First-principles data

r²SCAN run on zinc-blende GaP (#216), magnesium dopant on a gallium site neighboring an oxygen dopant on a phosphorus site, charge -1, Cs symmetry finished: ⟨d(O–Ga)⟩ (defect O, 2 neighbors, 64-site cell, 1 k-point) = 1.945 Å, Mg-O bond distance at the defect in the 64-site cell with one k-point = 2.005 Å, net spin magnetic moment = 1 μ_B
r2SCAN+rVV10 run on polar orthorhombic (Pca21) ZrO2 with Ce on 12.5% of the cation sites, (001) film at 0% biaxial strain, one quasi-random Zr28Ce4O64 cell, uniform polarization reversal with oxygen crossing the cation planes, through Pbcm (remark: this method missed its lab check; real films switch at far lower fields) finished: ideal coercive field from the steepest point of the switching energy profile, forward = 12.8 MV/cm, homogeneous-switching coercive field from the path's steepest slope, backward = 12.8 MV/cm
optB88-vdW//rev-vdW-DF2 run on the reaction CH2C(CH)CH2* → CH2C(C)CH2* + H* on Al-terminated NiAl(100) (remark: not checked against measurements) finished: reaction energy relative to isolated adsorbed species, without coadsorbate interactions = 0.37 eV
r2SCAN+rVV10 run on 2D Al₂O₃ monolayer of the α-In₂Se₃ structure type, uniform polarization reversal at fixed lattice, at the transition state (remark: not checked against measurements) finished: minimum bond length d(Al–O) for Al in 6-fold coordination = 1.76 Å, maximum Al-O distance for Al with 6 neighbors = 2.71 Å
r2SCAN on r2SCAN+rVV10 geometries run on bare NiSi (010) substrate (Pnma axes, b < a, c), surface Si atom (bonded to 6 Ni and Si, and to Hf of the adsorbate; 1.4 Å below the adsorbate-free surface's top heavy atom) beside intact adsorbed HfI4, coverage 0.89 per nm² (remark: the thin slab distorts; the surface is metastable, as it has a lower form; partly dissociated, with a bond stretched by over 18%; at best metastable, as a reacted form is lower) finished: Bader atomic charge q(Si) in the electronic ground state = 0.47 e, Bader charge on Si in the core-hole state, including the charge of the hole = -0.37 e
r2SCAN on r2SCAN+rVV10 geometries run on isolated slab with 6 metal-atom layers built from bulk P21/c Hf₀.₅Zr₀.₅O₂ in the (001) orientation, Hf and Zr in alternate planes, 2×1 cell, bare, doped with 1 Ta for Hf and 1 N for O per 53 Å² cell, dopants in the second cation layer at the face with the lower vacuum level before doping (remark: not checked against measurements) finished: Ta substitution energy, monoclinic TaON in, monoclinic HfO₂ out = 0.407 eV per Ta, vacuum-level shift on doping at the face where the level was initially higher minus that at the face where it was initially lower = 0.21 eV
CCSD(T)//ωB97X-D3(BJ) run on the gas-phase protolysis MoO2F2 + HN(CH3)2 → MoO2(N(CH3)2)F + HF (remark: the same calculation in ωB97M-V missed its lab check on activation energies; its basis overbinds saddles with such heavy atoms, so the barrier is probably too low) finished: 298 K activation enthalpy for the singlet channel measured from the separated-reactant asymptote = 12.0 kJ/mol
r²SCAN run on ordered Hf₀.₅Zr₀.₅O₂ (#7), gallium dopant on a hafnium site neighboring an yttrium dopant on a zirconium site, an ordered alloy, in its lowest form at each charge (remark: the pair may not be bound; not checked against measurements) finished: relaxation volume of the defect with charge -2, electron chemical potential at the VBM = 6.8 Å³, Ω_rel for q = -2 with EF at the conduction-band minimum = 2.6 Å³, dΔE_f/dε for (001) in-plane biaxial strain (positive in tension), q = -2, εF = 0 at the VBM = -98 meV/%, slope of defect formation energy vs. tensile strain, uniaxial stress along [100], charge -2, Fermi level at the valence band edge = -3 meV/%
G0W0@ωB97X-D3(BJ)//ωB97X-D3(BJ) run on gaseous FeS2, name: iron disulfide (remark: not checked against measurements; a ground state's spin is unsure; spin-contaminated) finished: EB of occupied level 7 (numbered from the HOMO, degenerate levels grouped) = 11.5 eV, EB of occupied level 8 (numbered from the HOMO, degenerate levels grouped) = 12.4 eV, EB of occupied level 9 (numbered from the HOMO, degenerate levels grouped) = 12.4 eV, EB of occupied level 10 (numbered from the HOMO, degenerate levels grouped) = 13.4 eV, EB of occupied level 11 (numbered from the HOMO, degenerate levels grouped) = 13.8 eV, EB of occupied level 12 (numbered from the HOMO, degenerate levels grouped) = 14.2 eV
ωB97M-V//r2SCAN+rVV10 run on SiH2(NHtBu)2 adsorbed on bare Si0.5Ge0.5(100), with buckled dimers (p(2×2)), coverage 0.41 per nm², reacted: split into SiC4H12N (on Ge and Si) and C4H10N (on Si), 1 Si-N bond opened (remark: the same calculation in r2SCAN+rVV10 missed its lab check; one random arrangement of the alloy; other products may be lower) finished: E_ads for reactive adsorption from the gas phase (negative if exothermic) = -3.07 eV
r²SCAN run on amorphous In-Ga-Zn oxide (In:Ga:Zn = 10:1:1), O atom (bonded to 3 In and 1 Zn; 2.72 Å from the defect) at an O vacancy (charge +2; the missing O was bonded to 2 In and 1 Zn; nearest metals Zn at 1.7 Å, In at 2.5 Å, In at 2.6 Å, In at 3.4 Å and In at 3.5 Å) (remark: not checked against measurements; a learned potential made the glass; without the cell's charged background, about 0.2 eV higher per unit of positive charge; with the core hole its sign may differ) finished: O 1s binding energy shift without final-state effects, relative to the O average in the defect-free film = 0.31 eV, initial-state O 1s core-level shift (CLS) from the same atom's binding energy in the pristine structure = 0.56 eV
rev-vdW-DF2 run on bare GaN(10-10), ordered monolayer of the phosphonic acid C6H6F9O3P (R-PO(OH)2 → RPO3H* + H*, R = 1H,1H,2H,2H-perfluorohexyl, H* on a surface anion), 2.43 molecules per nm², 2 per cell (remark: not checked against measurements; protons moved, so the layer isn't quite the equation's product) finished: average reaction energy per adsorbate (uncoated surface and gas as reference, negative = favourable) = -5.46 eV, areal reaction energy ΔE/A (uncoated surface and gas as reference, ΔE < 0 favorable) = -13.3 eV/nm²
r2SCAN+rVV10//rev-vdW-DF2 run on the reaction Rh(acac)3* → Rh(CH3C(O)CHC(CH2)O)(acac)2* + H* on Rh(211) precovered with 4.5 Si per nm², 1.78 nm² cell, acac: acetylacetonate (remark: the same calculation in rev-vdW-DF2 missed its lab check on clean surfaces' barriers; the slab's lower magnetic state isn't used) finished: intrinsic activation energy of the surface step, from the adsorbed reactant = 0.59 eV, saddle-point energy with respect to the gaseous reactant = -3.15 eV, transition-state energy relative to that on the clean surface, both referenced to the gas phase = 0.11 eV
rev-vdW-DF2 run on the reaction Al(C2H5)2(Cp)* → Al(C2H5)(Cp)* + C2H5* on Al/Ru-terminated RuAl(110) finished: Al-C bond length in the transition state (breaking bond) = 2.49 Å, rigid-slab imaginary frequency at the first-order saddle point, given as a positive number = 90 cm-1, net atomic Bader charges summed over the adsorbate in the transition state = -0.25 e, zero-point energy correction to the forward activation energy = 0.01 eV
HSE06 on r2SCAN geometries run on amorphous indium gallium zinc oxide with an atomic ratio of In:Ga:Zn = 1:4:1, O atom (bonded to 1 In and 2 Ga at 1.82 to 2.14 Å), defect-free, quenched sample 3 (remark: such values missed their lab check; a learned potential made the glass) finished: electric quadrupole coupling constant C_Q of the O-17 nucleus = 5.69 MHz
ωB97M-V/C-PCM//B3LYP-D4 run on SiF₃-NHSiH₃ + 2 HF reaction in water (Si–N cleavage, silicon nitride cluster model), 3 further explicit waters, etchant at 1 mol/L, its parts already together, associative path (remark: this method missed its lab check; no saddle was found, so a constrained structure stands in for it) finished: Gibbs free energy of the fourth transition state (Si-N bond cleavage) relative to the separated reactants at 25 °C = -6.0 kJ/mol